[HSE06+D3(BJ)] VSn3Se8 (P-3m1, no. 164), -1.5% biaxial strain in the (0001) plane: net magnetic moment μ = 0.08 μ_B/atom
[MACE-MPA-0 (machine-learned potential)] Zr2CoPtCu2Ga2 (P-4m2, no. 115) (remark: doubtful: it relaxed to a cell whose proportions differ from the given one's by over 8%): formation energy from the elements = -0.49 eV atom⁻¹
[r2SCAN] KScRu2O6 (P4/mmm, no. 123), at 3 GPa: DOS within ~0.2 eV of EF = 0.505 states/eV per atom
[PBEsol] Fe4Ni2GaGe (P-4m2, no. 115): DOS within ~0.2 eV of EF = 0.755 states/eV per atom, spin polarization near the Fermi level = -36.60 %, max. atomic spin moment ms = 2.602 Bohr magnetons
[PBEsol] Ta5VCo10 (Immm, no. 71), +1.5% biaxial strain in the (001) plane: V/N = 12.6 Å³ per atom
[rSCAN] Cs2FeBrF6 (I4/mmm, no. 139), spins ferromagnetic: max. atomic spin moment ms = 4.186 Bohr magnetons
[HSEsol] In3AlN2As2 (Pmm2, no. 25): calculated energy gap = 0.00 eV
[PBEsol] BeZn2Se2Te (P3m1, no. 156), +2.25% biaxial strain in the (10-10) plane, other dimensions held: direction-averaged hole mass mh (harmonic mean) = 0.282 m0, strain energy = 9.765 meV atom⁻¹, avg. in-plane stress (+ = tension) = 3.089 GPa
[PET-OMAD-S (machine-learned potential)] CaSn2Bi2 (R-3m, no. 166), -1% biaxial strain in the (10-10) plane: strain energy = 1.151 meV atom⁻¹, avg. in-plane stress (+ = tension) = -0.576 GPa
[HSE06] Sc2Al2B3N7 (Imm2, no. 44): calculated energy gap = 2.55 eV
[r2SCAN] MgCdZn4O6 (P3, no. 143), -1.5% biaxial strain in the (0001) plane: strain energy = 3.662 meV atom⁻¹, avg. in-plane stress (+ = tension) = -3.134 GPa
[HSE06] double perovskite strontium aluminum tantalate (Fm-3m, no. 225): photon energy at which the absorption coefficient reaches 10 μm⁻¹ = 5.500 eV, optical reflectivity at a wavelength of 589 nm = 11.63 %, index of refraction n for 589 nm light = 2.035, extinction coefficient k at 589 nm = 0.000, index of refraction n for 193 nm light = 2.355, extinction coefficient k at 193 nm = 1.664
[LDA (VWN)] PdNi2Zn (P4/mmm, no. 123), on the lattice of PdNi2Al: DOS within ~0.2 eV of EF = 1.122 states/eV per atom, average Fermi velocity = 2.672 10⁵ m/s, spin polarization near the Fermi level = -29.73 %, max. atomic spin moment ms = 0.435 Bohr magnetons
[SevenNet-0 (machine-learned potential)] HfFe6Ir (P4/mmm, no. 123) (remark: doubtful: it relaxed to a cell whose proportions differ from the given one's by over 8%): lowest ω_opt(Γ) (< 0 if imaginary) = 20.20 1/cm
[r2SCAN+D3(BJ)] TaPtSe4 (P2/m, no. 10): theoretical density = 8.448 g/cm^3, mean NN distance = 2.547 Å
[LAK] sodium bismuth disulfide (NaBiS2) (Cmmm, no. 65) (remark: doubtful: it includes the strain energy of another functional's geometry): ΔE relative to the I41/amd configuration = -16.54 meV atom⁻¹
[HSE06+D3(BJ)] HfTiTe4 (P2/c) (remark: doubtful: it includes the strain energy of another functional's geometry): ΔE relative to the P2/m configuration = -0.928 meV atom⁻¹
[MS-PBEl] La3Cr2N6 (I4/mmm, no. 139), spins alternating (110) planes: net magnetic moment μ = 0.00 μ_B/atom
[HSE06] Mo3Al2 (P4/mbm, no. 127): DOS within ~0.2 eV of EF = 0.519 states/eV per atom
[HSE06] Pb4HgTe5 (C2/m, no. 12): formation energy from the elements = -0.37 eV atom⁻¹
[HISS] FeCo2Ni (I-4m2, no. 119), -1.6% biaxial strain in the (001) plane (remark: doubtful: the run may have ended in a false, metastable or unconverged electronic or spin state): DOS within ~0.2 eV of EF = 0.444 states/eV per atom, spin polarization near the Fermi level = -57.27 %, max. atomic spin moment ms = 3.236 Bohr magnetons
[PBEsol] Al3BAs3Sb (Amm2, no. 38), -2% uniaxial strain along [001]: strain energy = 2.279 meV atom⁻¹, uniaxial stress σ (positive in tension) = -1.628 GPa
[PBEsol] AuGaS2 (P4_2/m, no. 84): stiffness matrix element C33 = 59.95 GPa, stiffness matrix element C44 = 4.60 GPa, polycrystalline Poisson's ratio ν (Hill average) = 0.226, longitudinal sound velocity vl (polycrystalline) = 1.761 km/s, transverse sound velocity vt of the polycrystalline aggregate = 1.048 km/s, θD from elastic constants = 114.1 K
[vdW-DF-C09] HfIr5In4 (P4/mmm, no. 123) (remark: doubtful: it includes the strain energy of another functional's geometry): formation energy from the elements = -0.25 eV atom⁻¹
[PBEsol] manganese mononitride (MnN) (I4/mmm, no. 139): bulk modulus = 227 GPa
[r2SCAN+D3(BJ)-ATM] CsRbNaAs (P6_3mc, no. 186), at 4 GPa: me* = 0.21 m0
[PBE+U] Li2EuSmSi3 (Cmcm, no. 63) (remark: 4f levels left out): calculated band gap on the k-point mesh, which may exceed the true gap (0 if below 0.1 eV) = 0.00 eV
[PBEsol] MoMnFeZn (F-43m, no. 216), on the lattice of MoMnFeAl: θD from elastic constants = 463.3 K
[r2SCAN+rVV10] C6H12N2PdS4 (P-1, no. 2), -2% biaxial strain in the (100) plane (remark: doubtful): me* = 6.00 m0
[PBEsol] Sc3GaAl4N8 (Cm, no. 8), +1% biaxial strain in the (010) plane: me* = 0.34 m0
[r2SCAN] PbGeSi (P-3m1, no. 164), -2.4% biaxial strain in the (0001) plane (remark: doubtful): strain energy = -3.107 meV atom⁻¹
[r2SCAN] Hg3WN4 (I-42m, no. 121) (remark: doubtful: so small a gap may close between the k-points): calculated energy gap = 0.09 eV